1. In₄AgCu₂ [R-3m]: MACE-MPA-0 (machine-learned potential) elastic constant C44 20.19 GPa, Poisson's ratio (Hill) 0.360, polycrystalline longitudinal elastic wave velocity v_l 3.127 km/s, transverse acoustic velocity v_T in polycrystalline form 1.461 km/s, Debye temperature Θ_D from the average sound velocity 175.5 K
2. PdV₅ [P4/mmm], biaxial ε_∥ = +0.8%, (001) plane: CHGNet 0.3.0 (machine-learned potential) elastic strain energy 0.888 meV per atom, mean in-plane stress (negative in compression) 1.244 GPa